First-principles data

DD-r2SCAN run on IGZO [P2/m, no. 10], Sn_{Ga}-F_{i} pair, cation-ordered supercell, global-minimum configuration found per charge state (remark: not checked against measurements) finished: lowest principal value of the force dipole tensor at defect charge q = 0 (positive when it dilates the crystal) = 13.4 eV, second-largest principal component of the elastic dipole tensor for charge state 0 (positive if the defect expands the lattice) = 18.1 eV, highest principal component of the elastic dipole tensor, P_max (charge state 0, positive for expansion of the host) = 19.1 eV
rev-vdW-DF2 run on one Mg atom filling a monovacancy 4.2 Å beneath the Ru(0001) surface (remark: this method missed its lab check on pure metals) finished: energy to replace one ruthenium atom with magnesium using the elemental solids as reservoirs = 0.66 eV